{"compound": "Sc2Ru3Co", "space_group": "R-3m", "method": "DFT-HSE06", "calculated band gap [eV]": 0.00}
{"compound": "tetragonal K2UO4 (potassium uranate)", "space_group": "I4/mmm", "method": "DFT-HSE06", "calculated smallest direct gap [eV]": 4.093}
{"compound": "monoclinic Co3FePt", "space_group": "P21/m", "system": "pressurized to 12 GPa", "method": "DFT-r2SCAN", "lattice constant a [Å]": 5.647, "lattice constant b [Å]": 3.577, "lattice constant c [Å]": 5.686, "density [g/cm³]": 12.37, "mean distance to the nearest neighbour [Å]": 2.426, "shortest distance from Co to its first shell of neighbours [Å]": 2.398}
{"compound": "Cs2RbKCd4Sb4", "space_group": "C2/m", "system": "at 4 GPa", "method": "DFT-PBEsol", "volume [Å³/atom]": 31.6}
{"compound": "orthorhombic AlB3P4", "space_group": "Amm2", "method": "PET-OMat-S (machine-learned potential)", "bulk modulus [GPa]": 123}
{"compound": "monoclinic O4TaTi", "space_group": "P2/c", "method": "DFT-PBEsol", "density of states within about 0.4 eV of the Fermi level [states/eV per atom]": 0.462, "spin polarisation near the Fermi level [%]": 56.37, "largest spin moment on one atom [μB]": 0.719, "energy relative to the P21/c order [meV/atom]": -7.288}
{"compound": "rhombohedral Al6CoNi", "space_group": "R3m", "method": "SevenNet-0 (machine-learned potential)", "bulk modulus [GPa]": 94}
{"compound": "monoclinic AsITe", "space_group": "C2/m", "method": "vdW-DF3-opt1", "shear modulus (Hill average) [GPa]": 9.45, "Young's modulus (Hill average) [GPa]": 25.01, "energy relative to the P3m1 structure [meV/atom]": 15.39, "Poisson's ratio (Hill average)": 0.323}
{"compound": "rhombohedral Hg4Pb3Se2Te5", "space_group": "R3m", "method": "DFT-PBEsol", "energy of formation [eV/atom]": -0.16}
{"compound": "cubic CoIrSnV", "space_group": "F-43m", "method": "PBEsol+DMFT", "calculated band gap [eV]": 0.00}
{"compound": "tetragonal BIr4Ni2Ti2", "space_group": "I4/mmm", "method": "DFT-r2SCAN", "energy of formation [eV/atom]": -0.66}
{"compound": "monoclinic Co2Ni3Pt5", "space_group": "C2/m", "system": "(001) biaxial strain, ε∥ = +1.6%, ε⊥ = 0", "method": "DFT-PBEsol", "mean distance to the nearest neighbour [Å]": 2.611, "shortest distance from Pt to its first shell of neighbours [Å]": 2.608, "longest distance from Pt to its first shell of neighbours [Å]": 2.703}
{"compound": "rhombohedral Cd3S4Zn", "space_group": "R-3m", "method": "DFT-r2SCAN", "energy of formation [eV/atom]": -0.72}
{"compound": "tetragonal Ag5CuO2Te", "space_group": "P4/mmm", "method": "DFT-PBEsol", "energy of formation [eV/atom]": -0.02}
{"compound": "tetragonal Al4Co5Fe", "space_group": "P4/mmm", "method": "DFT-PBEsol", "lowest optical phonon at the zone centre (negative if imaginary) [cm⁻¹]": 103.8}
{"compound": "tetragonal Ba2IrO4", "space_group": "I4/mmm", "system": "(100) plane strained biaxially by -0.8%", "method": "DFT (LDA)", "density of states within about 0.2 eV of the Fermi level [states/eV per atom]": 0.529}
{"compound": "triclinic C11H17NS3", "space_group": "P1", "method": "HISS", "remark": "doubtful", "mean electron mass [m_e]": 4.83}
{"compound": "hexagonal Se2TaZr", "space_group": "P63/mmc", "method": "DFT-r2SCAN", "bulk modulus [GPa]": 98}
{"compound": "hexagonal Kr (krypton)", "space_group": "P63/mmc", "system": "under uniaxial strain of +1% in the [1-100] direction", "method": "HSE06+D3", "lowest optical phonon at the zone centre (negative if imaginary) [cm⁻¹]": 17.19}
{"compound": "cubic LiNiSnTb", "space_group": "F-43m", "method": "SCAN0", "largest spin moment on one atom [μB]": 5.995}
{"compound": "Mg2GdCu", "space_group": "I4/mmm", "method": "PBEsol+SOC", "net moment [μB/atom]": 0.00}
{"compound": "tetragonal BaO6SrTaZr", "space_group": "P4/nmm", "system": "under +1.5% shear between [001] and [110]", "method": "DFT-r2SCAN", "mean distance to the nearest neighbour [Å]": 2.189, "longest distance from Ba to its first shell of neighbours [Å]": 2.970}
{"compound": "tetragonal HfIrSb", "space_group": "P4/nmm", "method": "DFT-HSE06", "calculated band gap [eV]": 0.00}
{"compound": "trigonal S2Se4TiW2", "space_group": "P3m1", "system": "-3.6% axial strain along [11-20] at fixed cross-section", "method": "rev-vdW-DF2", "density of states within about 0.2 eV of the Fermi level [states/eV per atom]": 0.247, "energy relative to the unstrained cell [meV/atom]": 15.85, "uniaxial stress, positive in tension [GPa]": -7.089}